DFT results

With harmonic transition-state theory on rev-vdW-DF2, we obtain for the bimolecular surface reaction of Zn(C2H5)2Cl and RuCl3 adsorbates to Ru(C2H5)Cl3 and Zn(C2H5)Cl adsorbates on the (0001) face of ruthenium (remark: this method missed its lab check on barriers; only an estimate, as no saddle converged; a reactant or product has no intact minimum) a 200 °C forward rate constant per site at unit coverages, log10(k/s⁻¹) of 11.0, a 300 °C forward rate constant per site at unit coverages, log10(k/s⁻¹) of 11.3 and a 400 °C forward rate constant per site at unit coverages, log10(k/s⁻¹) of 11.4.

Calculations on gaseous Al(tBu)3⁺ (doublet, cation of: tris(tert-butyl)aluminium) with ωB97X-D3(BJ) yield a shortest Al–C bond length (central atom to ligand) of 1.956 Å, a longest center-to-ligand Al–C distance of 2.245 Å, a smallest carbon–aluminum–carbon angle of 110 ° and a maximum C–Al–C valence angle of 133 °.

Calculations on one Xe atom in Si42C10O64 model of amorphous silicon oxycarbide containing 9 at.% carbon and no hydrogen (at one cell's bottleneck, in a ring of 7 Si and 7 O atoms, centred 2.31 Å from the nearest atom of the undisturbed glass, closest contact Xe to O 2.70 Å) with rev-vdW-DF2 on r2SCAN+rVV10 geometries (remark: not checked against measurements; the glass is a bond-switching model) yield a bottleneck energy of the easiest permeation path through the glass, relative to the permeant in vacuum of 2.64 eV and an E_a for diffusion (highest transition state on the easiest route through the glass vs. the most stable site) of 3.06 eV.

With HSE06 on r2SCAN+rVV10 geometries, we obtain for Ca/Hf co-substituted GaN in the layered hexagonal phase, kept flat, with cation-site fractions of 25% and 25%, respectively (stress-free, one quasi-random Ga24Ca12Hf12N48 cell) (remark: not checked against measurements) an E − E_wz of 137.7 meV per formula unit.

Calculations on gaseous CoOCl2 (name: dichlorooxocobalt) with ωB97M-V//ωB97X-D3(BJ) (remark: not checked against measurements) yield a VIE of 11.61 eV and a vertical first electron affinity of 4.01 eV.

With r2SCAN+rVV10//rev-vdW-DF2, we obtain for dissociation of adsorbed SiF3N(CH3)2 into SiF2N(CH3)2* and F* on Si-terminated NbSi2(10-12) (remark: not checked against measurements) a reaction energy relative to isolated adsorbed species, without coadsorbate interactions of -0.89 eV.

With scalar-relativistic Hartree-Fock, we obtain for the isolated neutral As–Rh diatomic system (lowest electronic state found, spin-unrestricted) (remark: unlike r2SCAN's) a net unpaired electron count at an internuclear distance of 1 Å of 4, a net unpaired electron count at an internuclear distance of 1.3 Å of 2, a net unpaired electron count at an internuclear distance of 1.4 Å of 2, a net unpaired electron count at an internuclear distance of 1.5 Å of 2, a net unpaired electron count at an internuclear distance of 1.6 Å of 2 and a net unpaired electron count at an internuclear distance of 1.8 Å of 4.

Calculations on the reaction SiFI2(a) → SiFI(a) + I(a) on IrSi(011), Si termination, b < a < c axis convention with optB88-vdW//rev-vdW-DF2 (remark: not checked against measurements) yield a reaction energy relative to isolated adsorbed species, without coadsorbate interactions of -0.66 eV.